{"formula": "ordered NbSe1.25S0.75", "case": "2D form", "xc": "GFN1-xTB (tight binding)", "remark": "doubtful: the cell and its end members may not have kept one structure", "energy of mixing from NbS2 and NbSe2 as such sheets [meV/atom]": -12.02}
{"formula": "ordered NbSe1.5S0.5", "case": "2D form", "xc": "rSCAN", "remark": "doubtful: it includes the strain energy of another functional's geometry", "energy of mixing from NbS2 and NbSe2 as such sheets [meV/atom]": -6.936}